With r2SCAN+D4, we obtain for NbTeSe (Pmmn) a ΔHf of -0.77 eV per atom.